rhombohedral Nb4WSi5 (space group R-3m, #166), at the lattice parameters of Hf4WSi5
functional: r2SCAN
calculated VBM–CBM gap: 0.00 eV

tetragonal rutile SnO2, +2.4% [100]/[001] shear strain
functional: PBE
calculated VBM–CBM gap: 0.96 eV
experiment: unstrained SnO2 (rutile, P42/mnm): band gap 3.59 eV (direct forbidden)